DFT results

A neutral F vacancy (site 1 of 3) in Mg2AgF5 (Cmcm) (48-atom cell) was studied in GGA-PBEsol, where its total magnetization of the cell equals 1 μB and its largest on-site spin moment equals 0.178 μB. Within GGA-PBEsol, Ga substituting for Si in SiP2O7 (P21/c) (1 in 4) (remark: doubtful) is found to have a total magnetization of the cell of 0.448 μB and a largest on-site spin moment of 0.033 μB. Within GGA-PBEsol, Sb replacing Zn (site 2 of 2) in zinc silicate (#148) (1 out of 12) is found to have a total magnetization of the cell of 1 μB. A neutral interstitial C atom in SnTe8Ti4 (#166) (calculated in a cell of 26 atoms) was studied in r2SCAN+D3(BJ) (remark: doubtful: the moment doesn't fit the electron count, so bands are partly filled on this k-mesh), where its total magnetization of the cell equals 0.667 μB and its largest on-site spin moment equals 0.474 μB. Within rVV10, Gd substituting for Nb in 2H-NbS2 (P63/mmc) (1 in 8) (remark: doubtful) is found to have a total magnetization of the cell of 6.969 μB. Al replacing Sn in ordered Sn0.5Ge0.5O (#129) (1 out of 8) was studied in r2SCAN+rVV10, where its total magnetization of the cell equals 1 μB and its largest on-site spin moment equals 0.083 μB. Within GGA-PBEsol, Te replacing Br (site 1 of 2) in AgBr6Na2Sb (#146) (1 out of 24) (remark: doubtful) is found to have a total magnetization of the cell of 0.249 μB and a largest on-site spin moment of 0.085 μB. A neutral In monovacancy (site 1 of 2) in CaIn2O6Sn (#146) (calculated in a cell of 30 atoms) was studied in GGA-PBEsol, where its total magnetization of the cell equals 2.999 μB. F replacing O in Ca4Cl6O (#186) (1 out of 4) was studied in LDA (remark: doubtful: the moment doesn't fit the electron count, so bands are partly filled on this k-mesh), where its total magnetization of the cell equals 0.881 μB and its largest on-site spin moment equals 0.120 μB. Within GGA-PBEsol, Mo replacing Al in MoSi2-type AlAu2 (1 out of 9) (remark: doubtful) is found to have a total magnetization of the cell of 0.840 μB. Within GGA-PBEsol, Rh replacing W in tetragonal tungsten trioxide (#130) (1 out of 8) (remark: doubtful: the moment doesn't fit the electron count, so bands are partly filled on this k-mesh) is found to have a total magnetization of the cell of 2.778 μB and a largest on-site spin moment of 0.897 μB. Within GGA-PBEsol, a neutral As-on-Gd antisite in GdZnAsO (P4/nmm) (32-atom cell) is found to have a total magnetization of the cell of 49 μB and a largest on-site spin moment of 6.839 μB. Within r²SCAN, Mn replacing Fe in L12 Fe3Pt (#221) (1 out of 24) is found to have a total magnetization of the cell of 75.67 μB. N replacing O (site 2 of 3) in O4S3Y4 (#38) (1 out of 12) was studied in LDA (remark: doubtful), where its total magnetization of the cell equals 0.000 μB and its largest on-site spin moment equals 0.000 μB. Within LDA, a neutral Sn vacancy (next to 4 S and 2 Se) in VSn3S6Se2 (Cm) (24-atom cell) is found to have a total magnetization of the cell of 0.000 μB and a largest on-site spin moment of 0.001 μB. Within GGA-PBEsol, Cl replacing O (3-fold site) in strontium pyrotantalate (#12) (1 out of 21) is found to have a total magnetization of the cell of 1 μB. Cu replacing Zn (site 2 of 2) in BHO4Zn2 (#4) (1 out of 8) was studied in r2SCAN+rVV10 (remark: doubtful: it relaxed to a cell whose proportions differ from the given one's by over 8%), where its total magnetization of the cell equals 1 μB and its largest on-site spin moment equals 0.698 μB. Within GGA-PBEsol, a neutral In monovacancy in Cs2H6InNa (#225) (calculated in a cell of 40 atoms) (remark: doubtful: the moment doesn't fit the electron count, so bands are partly filled on this k-mesh) is found to have a total magnetization of the cell of 0.676 μB and a largest on-site spin moment of 0.108 μB. Al replacing C in CO4Si (#4) (1 out of 4) was studied in SCAN, where its total magnetization of the cell equals 1 μB and its largest on-site spin moment equals 0.211 μB. C replacing O (6-fold site) in barium zirconate (#140) (4.17% C substitution) was studied in GGA-PBEsol, where its total magnetization of the cell equals 2.001 μB and its largest on-site spin moment equals 0.672 μB. P replacing Te in ordered Hg0.25Zn0.75S0.75Te0.25 (#156) (1 out of 4) was studied in r2SCAN+D4 (remark: doubtful: the moment doesn't fit the electron count, so bands are partly filled on this k-mesh), where its total magnetization of the cell equals 0.556 μB and its largest on-site spin moment equals 0.092 μB. Nb replacing Cr in CrMo2O6V (#146) (1 out of 4) was studied in mBEEF (remark: doubtful: the moment doesn't fit the electron count, so bands are partly filled on this k-mesh), where its total magnetization of the cell equals 2.417 μB and its largest on-site spin moment equals 2.180 μB. Rh replacing Zn in chalcopyrite zinc silicon phosphide (#122) (1 out of 8) was studied in r²SCAN (remark: doubtful), where its total magnetization of the cell equals 0.333 μB and its largest on-site spin moment equals 0.107 μB. Within MGGAC, a neutral Ge vacancy in Na2TiGeO5 (P4/nmm) (36-atom cell) is found to have a total magnetization of the cell of 4.001 μB and a largest on-site spin moment of 0.822 μB.